First-principles data

Calculations on a surface W atom (bonded to 10 W, and to F of the adsorbate; 0.2 Å above the adsorbate-free surface's top heavy atom; one of 2 alike) beside reacted SF6 (split into FS (on W) and 5 × F (on W)) on uncovered (110) face of tungsten (surface concentration Γ = 0.88 nm⁻²) with r2SCAN+rVV10 (remark: other products may be lower) yield a shortest bond length W-W of 2.69 Å, a longest bond length W-W of 3.25 Å and a bond length W-F (to the adsorbate) of 1.88 Å.